| crystal | space group | case | theory | remark | result |
|---|---|---|---|---|---|
| CdSnAsSb | No. 24 | - | r²SCAN | - | formation energy -0.12 eV per atom |
| FeNi2W | P4/mmm | - | WC | - | theoretical band gap 0.00 eV |
| InSn₅GaBi | No. 123 | - | LDA | doubtful: it includes the strain energy of another functional's geometry | formation energy 0.07 eV per atom |
| WCo₅Pt₆ (0 1 0) surface | No. 65 | 5.7 Å film | r²SCAN | - | work function 4.89 eV |
| InSb2Se3 | P-3m1 | As substituting for Sb (3-fold site), 1 in 12 | r2SCAN+D3(BJ) | - | substitution energy -0.10 eV |
| TiTaW₂ (0 1 0) surface | No. 44 | 6.8 Å film | HSE | - | theoretical band gap 0.00 eV |
| trigonal GeSb₄Te₇ | - | Ti on the Ge site, 1 in 4 | vdW-DF | doubtful: the moment doesn't fit the electron count, so bands are partly filled on this k-mesh | net spin moment of the cell 1.819 μB; largest spin moment on one atom 1.461 μB |
| D022 NbAl₃ | - | Ru on the Nb site, 1 in 9 | MS2 | - | density of states within about 0.4 eV of the Fermi level 0.207 states/eV per atom |